Si: silicon with 3 N added and 1 Si removed, in charge state +1, structure 5424ac was studied in PBEsol, where its energy relative to the starting structure equals -0.33 eV.